Simulation summary

O vacancy near the o-HfO₂(100)/a-SiO₂ interface, 5.8 Å into the orthorhombic HfO2 from interface 1, at a site bonded to 3 Hf
functional: HISS
remark: one site in one model; shallow levels aren't counted
favoured charge state with the Fermi level at the valence band edge of orthorhombic HfO₂: 2 e
favoured charge state with the Fermi level at the conduction band edge of orthorhombic HfO₂: -2 e